{"compound": "clean Si(111)(2×2), adatom–rest-atom model", "system": "surface Si atom (bonded to H and 3 Si; 1.1 Å below the adsorbate-free surface's top heavy atom) beside reacted HCl (split into Cl (on Si) and H (on Si)), adsorbate coverage of 0.65 per nm²", "method": "r2SCAN ΔSCF on r2SCAN+rVV10 geometries", "remark": "the real surface's full reconstruction is left out; other products may be lower", "Si 2p3/2 BE (vs. E_vac of the adsorbate-free surface, one-point calibration to experiment) [eV]": 104.29, "Si 2p3/2 core-level shift with respect to the substrate line [eV]": 0.22, "initial-state contribution to the Si 2p3/2 core-level shift relative to the substrate peak [eV]": -0.10, "Si 2p3/2 final-state shift vs. the substrate line [eV]": 0.32}
{"compound": "bare Si0.5Ge0.5(100) slab with surface dimers buckled in a p(2 × 2) pattern", "system": "surface Si atom (bonded to 2 Si and Ge, and to Si of the adsorbate; 0.5 Å below the adsorbate-free surface's top heavy atom) beside reacted Si2H6 (split into SiH3 (on Si) and SiH3 (on Ge)), adsorbate coverage of 0.82 per nm²", "method": "HSE06 ΔSCF on r2SCAN+rVV10 geometries", "remark": "its lab check passed, but had no case like this; one random arrangement of the alloy; other products may be lower", "Si 2p3/2 BE (vs. E_vac of the adsorbate-free surface, one-point calibration to experiment) [eV]": 104.12, "Si 2p3/2 core-level shift with respect to the substrate line [eV]": -0.11}
{"compound": "clean (010)-oriented NiSi surface (Pnma convention, b shorter than a and c)", "system": "surface Si atom (bonded to 4 Ni and Si, and to N of the adsorbate; level with the adsorbate-free surface's top heavy atom; one of 3 alike) beside intact adsorbed W(NtBu)2(NMe2)2, adsorbate coverage of 0.44 per nm²", "method": "r2SCAN ΔSCF on r2SCAN+rVV10 geometries", "remark": "its lab check passed, but had no case like this; the thin slab distorts; the surface is metastable, as it has a lower form; partly dissociated, with a bond stretched by over 18%", "Si 2p3/2 binding energy (referenced to the Fermi level, calibrated to one measured line) [eV]": 99.67, "Si 2p3/2 core-level shift with respect to the substrate line [eV]": 0.10, "initial-state contribution to the Si 2p3/2 core-level shift relative to the substrate peak [eV]": -0.02, "Si 2p3/2 final-state shift vs. the substrate line [eV]": 0.12}
{"compound": "pristine C54 TiSi2(001)", "system": "Si atom (in C3H9Si; bonded to 3 C, and to Si and Ti of the surface) of reacted SiMe3(OMe) (split into C3H9Si (on Si and Ti) and CH3O (on Ti)), adsorbate coverage of 0.64 per nm²", "method": "r2SCAN ΔSCF on r2SCAN+rVV10 geometries", "remark": "its lab check passed, but had no case like this; the thin slab distorts; the surface is metastable, as it has a lower form; other products may be lower", "Si 2p3/2 binding energy (referenced to the Fermi level, calibrated to one measured line) [eV]": 100.09, "Si 2p3/2 core-level shift with respect to the substrate line [eV]": 1.12, "initial-state contribution to the Si 2p3/2 core-level shift relative to the substrate peak [eV]": 0.32, "Si 2p3/2 final-state shift vs. the substrate line [eV]": 0.80}
{"compound": "hydroxylated β-Ga2O3(010) surface with 5.8 terminal and 5.8 bridging OH groups per nm²", "system": "Si atom (in Cl5Si2; bonded to 2 Cl and Si, and to 2 O of the surface) of the adsorbed product of the step O-H* + Si2Cl6 → O-Si(SiCl3)Cl2* + HCl (SiCl3 = trichlorosilyl), adsorbate coverage of 0.73 per nm²", "method": "r2SCAN ΔSCF on r2SCAN+rVV10 geometries", "remark": "its lab check passed, but had no case like this; the product may have lower forms", "Si 2p3/2 BE (vs. E_vac of the adsorbate-free surface, one-point calibration to experiment) [eV]": 107.34}
{"compound": "(101) facet of SiO2 in the α-cristobalite phase capped with 4.9 NH2 per nm²", "system": "surface Si atom (bonded to 3 O, and to O of the adsorbate; 1.6 Å below the adsorbate-free surface's top heavy atom) beside reacted CO (turned into CH2NO (with NH2 from the slab, on Si)), adsorbate coverage of 0.61 per nm²", "method": "PBEsol ΔSCF on r2SCAN+rVV10 geometries", "remark": "its lab check passed, but had no case like this; one of several forms of this termination; the surface is metastable, as it has a lower form; other products may be lower", "Si 2p3/2 BE (vs. E_vac of the adsorbate-free surface, one-point calibration to experiment) [eV]": 107.09, "Si 2p3/2 core-level shift with respect to the substrate line [eV]": 0.29}
{"compound": "adsorbate-free Mo (110) facet", "system": "Si atom (bonded to 2 H and 2 N, and to 4 Mo of the surface) of intact adsorbed SiH2(NEt2)2, adsorbate coverage of 0.65 per nm²", "method": "PBEsol ΔSCF on r2SCAN+rVV10 geometries", "remark": "its lab check passed, but had no case like this; at best metastable, as a reacted form is lower", "Si 2p3/2 binding energy (referenced to the Fermi level, calibrated to one measured line) [eV]": 100.67}
{"compound": "bare β-Si3N4(0001)", "system": "Si atom (bonded to 3 H and N; one of 3 alike) of intact adsorbed trisilylamine, coverage 0.67 per nm²", "method": "HSE06 ΔSCF on r2SCAN+rVV10 geometries", "remark": "its lab check passed, but had no case like this; the surface is metastable, as it has a lower form; at best metastable, as a reacted form is lower", "Si 2p3/2 BE (vs. E_vac of the adsorbate-free surface, one-point calibration to experiment) [eV]": 107.86, "Si 2p3/2 core-level shift with respect to the substrate line [eV]": 1.05}
{"compound": "pristine CoSi2(111) terminated by a complete Si–Co–Si triple layer", "system": "surface Si atom (bonded to 3 Co and 3 Si, and to C of the adsorbate; level with the adsorbate-free surface's top heavy atom) beside reacted AlMeCl2 (split into AlCl2 (on Co) and CH3 (on Si)), adsorbate coverage of 0.91 per nm²", "method": "r2SCAN ΔSCF on r2SCAN+rVV10 geometries", "remark": "its lab check passed, but had no case like this; other products may be lower", "Si 2p3/2 binding energy (referenced to the Fermi level, calibrated to one measured line) [eV]": 98.94, "Si 2p3/2 core-level shift with respect to the substrate line [eV]": -0.45, "initial-state contribution to the Si 2p3/2 core-level shift relative to the substrate peak [eV]": -0.46, "Si 2p3/2 final-state shift vs. the substrate line [eV]": 0.01}
{"compound": "fluorinated monoclinic HfO2(001), with 7.6 bridging F per nm²", "system": "Si atom (in F3Si; bonded to 3 F, and to O of the surface) of reacted SiF4 (split into F3Si (on Hf and O) and F (on Hf)), coverage 0.95 per nm²", "method": "PBEsol ΔSCF on r2SCAN+rVV10 geometries", "remark": "its lab check passed, but had no case like this; one of several forms of this termination; the surface is metastable, as it has a lower form; other products may be lower", "Si 2p3/2 BE (vs. E_vac of the adsorbate-free surface, one-point calibration to experiment) [eV]": 110.00}
{"compound": "hydroxylated α-Al2O3 (0001) facet with bridge-bonded OH at a surface concentration of 15.3/nm²", "system": "Si atom (in a molecule with no bond to the surface; bonded to 3 O and C) of intact adsorbed (3-aminopropyl)triethoxysilane, adsorbate coverage of 0.73 per nm²", "method": "PBEsol ΔSCF on r2SCAN+rVV10 geometries", "remark": "its lab check passed, but had no case like this", "Si 2p3/2 BE (vs. E_vac of the adsorbate-free surface, one-point calibration to experiment) [eV]": 106.54}
{"compound": "bare GaAs(110) surface", "system": "Si atom (in Cl5Si2; bonded to 3 Cl and Si) of reacted Si2Cl6 (split into Cl5Si2 (on As) and Cl (on Ga)), adsorbate coverage of 0.74 per nm²", "method": "r2SCAN ΔSCF on r2SCAN+rVV10 geometries", "remark": "its lab check passed, but had no case like this; other products may be lower", "Si 2p3/2 BE (vs. E_vac of the adsorbate-free surface, one-point calibration to experiment) [eV]": 107.88}
{"compound": "GaN(10-10), with one F on each top Ga and one H on each top N", "system": "Si atom (in C3H9Si; bonded to 3 C, and to F of the surface) of reacted SiMe3Cl (split into C3H9FSi (with F from the slab, with no bond to the surface) and Cl (on Ga)), adsorbate coverage of 1.01 per nm²", "method": "PBEsol ΔSCF on r2SCAN+rVV10 geometries", "remark": "its lab check passed, but had no case like this; other products may be lower", "Si 2p3/2 BE (vs. E_vac of the adsorbate-free surface, one-point calibration to experiment) [eV]": 106.90}
{"compound": "adsorbate-free Al (111) facet", "system": "Si atom (in SiH3; bonded to 3 H, and to Al of the surface) of the adsorbed product of the step SiH3(NiPr2) → SiH3* + NiPr2*, adsorbate coverage of 0.91 per nm²", "method": "PBEsol ΔSCF on r2SCAN+rVV10 geometries", "remark": "its lab check passed, but had no case like this; the product may have lower forms", "Si 2p3/2 binding energy (referenced to the Fermi level, calibrated to one measured line) [eV]": 99.49}
{"compound": "bare (101) surface of anatase TiO2", "system": "Si atom (in ClH2Si; bonded to 2 H and Cl, and to O of the surface) of reacted SiH2Cl2 (split into ClH2Si (on O and Ti) and Cl (on Ti)), adsorbate coverage of 0.86 per nm²", "method": "HSE06 ΔSCF on r2SCAN+rVV10 geometries", "remark": "its lab check passed, but had no case like this; other products may be lower", "Si 2p3/2 BE (vs. E_vac of the adsorbate-free surface, one-point calibration to experiment) [eV]": 107.36}
{"compound": "bare monoclinic-phase ZrO2 (-111) substrate", "system": "Si atom (bonded to 4 H, and to O of the surface) of intact adsorbed SiH4, adsorbate coverage of 0.75 per nm²", "method": "HSE06 ΔSCF on r2SCAN+rVV10 geometries", "remark": "its lab check passed, but had no case like this; at best metastable, as a reacted form is lower", "Si 2p3/2 BE (vs. E_vac of the adsorbate-free surface, one-point calibration to experiment) [eV]": 105.64}
{"compound": "bare Ge(100) in the p(2×2) buckled-dimer reconstruction", "system": "Si atom (bonded to 3 H and N; one of 3 alike) of intact adsorbed trisilylamine, adsorbate coverage of 0.78 per nm²", "method": "HSE06 ΔSCF on r2SCAN+rVV10 geometries", "remark": "its lab check passed, but had no case like this; at best metastable, as a reacted form is lower", "Si 2p3/2 BE (vs. E_vac of the adsorbate-free surface, one-point calibration to experiment) [eV]": 106.43}
{"compound": "adsorbate-free Cu (111) facet", "system": "Si atom (bonded to 3 H and N, and to 2 Cu of the surface) of intact adsorbed SiH3(NEt2), adsorbate coverage of 1.14 per nm²", "method": "PBEsol ΔSCF on r2SCAN+rVV10 geometries", "remark": "its lab check passed, but had no case like this", "Si 2p3/2 binding energy (referenced to the Fermi level, calibrated to one measured line) [eV]": 100.57}
{"compound": "0.25 ML O(hcp)/Ru(0001)-(2×2)", "system": "Si atom (bonded to H and 2 N, and to 2 Ru of the surface) of intact adsorbed SiH2(NEt2)2, adsorbate coverage of 0.57 per nm²", "method": "PBEsol ΔSCF on r2SCAN+rVV10 geometries", "remark": "its lab check passed, but had no case like this; partly dissociated, with a bond stretched by over 18%; at best metastable, as a reacted form is lower; a bond of the surface opens", "Si 2p3/2 binding energy (referenced to the Fermi level, calibrated to one measured line) [eV]": 100.58}
{"compound": "bare w-ZnO(10-10)", "system": "Si atom (in H4Si2; bonded to 2 H and Si, and to O of the surface; one of 2 alike) of reacted Si2H6 (split into H4Si2 (on O and Zn) and 2 × H (on Zn)), adsorbate coverage of 0.75 per nm²", "method": "HSE06 ΔSCF on r2SCAN+rVV10 geometries", "remark": "its lab check passed, but had no case like this; other products may be lower", "Si 2p3/2 BE (vs. E_vac of the adsorbate-free surface, one-point calibration to experiment) [eV]": 106.50}
{"compound": "AlN(10-10), with one F on each top Al and one H on each top N", "system": "Si atom (in ClH2Si; bonded to 2 H and Cl, and to F of the surface) of reacted SiH2Cl2 (split into ClFH2Si (with F from the slab, with no bond to the surface) and Cl (on Al)), adsorbate coverage of 1.08 per nm²", "method": "PBEsol ΔSCF on r2SCAN+rVV10 geometries", "remark": "its lab check passed, but had no case like this; other products may be lower", "Si 2p3/2 BE (vs. E_vac of the adsorbate-free surface, one-point calibration to experiment) [eV]": 108.83}
{"compound": "bare Co(0001)", "system": "Si atom (in C5H16NSi2; bonded to N and 3 C) of reacted SiMe3(NHSiMe3) (split into C5H16NSi2 (on Co) and CH3 (on Co)), coverage 0.68 per nm²", "method": "PBEsol ΔSCF on r2SCAN+rVV10 geometries", "remark": "its lab check passed, but had no case like this; other products may be lower", "Si 2p3/2 binding energy (referenced to the Fermi level, calibrated to one measured line) [eV]": 100.59}
{"compound": "bare Cu2O(111) surface", "system": "Si atom (in C8H21N2Si; bonded to H and 2 N, and to O and Cu of the surface) of reacted SiH2(NEt2)2 (split into C8H21N2Si (on Cu and O) and H (on Cu)), adsorbate coverage of 0.81 per nm²", "method": "PBEsol ΔSCF on r2SCAN+rVV10 geometries", "remark": "its lab check passed, but had no case like this; another termination may be more stable; the surface is metastable, as it has a lower form; includes a rearrangement of the slab; other products may be lower", "Si 2p3/2 BE (vs. E_vac of the adsorbate-free surface, one-point calibration to experiment) [eV]": 106.72}
{"compound": "bare TiN(100)", "system": "Si atom (in Cl2Si; bonded to 2 Cl, and to N and Ti of the surface) of the adsorbed product of the step SiCl3* → SiCl2* + Cl* (earlier: Si2Cl6 dissociates at its bond to SiCl3; SiCl3 = trichlorosilyl), coverage 0.86 per nm²", "method": "RPBE ΔSCF on r2SCAN+rVV10 geometries", "remark": "its lab check passed, but had no case like this; the program warned about the relaxation's electronic state; the product may have lower forms", "Si 2p3/2 binding energy (referenced to the Fermi level, calibrated to one measured line) [eV]": 101.03}
{"compound": "Ir(111), with a quarter layer of O in fcc hollows (2×2)", "system": "Si atom (bonded to 3 H and Cl) of intact adsorbed SiH3Cl, coverage 0.98 per nm²", "method": "RPBE ΔSCF on r2SCAN+rVV10 geometries", "remark": "its lab check passed, but had no case like this; at best metastable, as a reacted form is lower", "Si 2p3/2 binding energy (referenced to the Fermi level, calibrated to one measured line) [eV]": 101.13}
{"compound": "clean 4H-SiC(11-20) surface", "system": "surface Si atom (bonded to 3 C, and to N of the adsorbate; level with the adsorbate-free surface's top heavy atom; one of 3 alike) beside intact adsorbed Hf(NMe2)4, adsorbate coverage of 0.93 per nm²", "method": "HSE06 ΔSCF on r2SCAN+rVV10 geometries", "remark": "its lab check passed, but had no case like this; partly dissociated, with a bond stretched by over 18%", "Si 2p3/2 BE (vs. E_vac of the adsorbate-free surface, one-point calibration to experiment) [eV]": 105.74, "Si 2p3/2 core-level shift with respect to the substrate line [eV]": 0.18}
{"compound": "TaN(100) (cubic, clean, distorted)", "system": "Si atom (bonded to 3 H and Si) of intact adsorbed Si2H6, adsorbate coverage of 0.65 per nm²", "method": "r2SCAN ΔSCF on r2SCAN+rVV10 geometries", "remark": "its lab check passed, but had no case like this; the thin slab distorts; the surface is metastable, as it has a lower form; the slab is probably too thin, so it may be 0.4 eV off; at best metastable, as a reacted form is lower", "Si 2p3/2 binding energy (referenced to the Fermi level, calibrated to one measured line) [eV]": 100.70}